Simulation summary

| formula | space group | system | method | remark | result |
|---|---|---|---|---|---|
| rhombohedral barium metatitanate | - | Ge incorporated on the Ti sublattice (GeTi) | HSE06 | this charge state isn't settled | r_min(Ge–O), charge state q = +2 1.76 angstrom; off-center displacement of Ge (charge state +2) 0.27 angstrom; r_min(Ge–O), charge state q = 0 1.87 angstrom; off-center displacement of Ge (charge state 0) 0.08 angstrom; r_min(Ge–O), charge state q = -2 1.95 angstrom; off-center displacement of Ge (charge state -2) 0.23 angstrom |
| titanium(III) nitride | Fm-3m | Fe incorporated on the N sublattice (FeN) | PBEsol on r²SCAN geometries | not checked against measurements | defect formation energy of dissolved Fe, chemical potentials set by bulk Fe and N2 6.60 eV |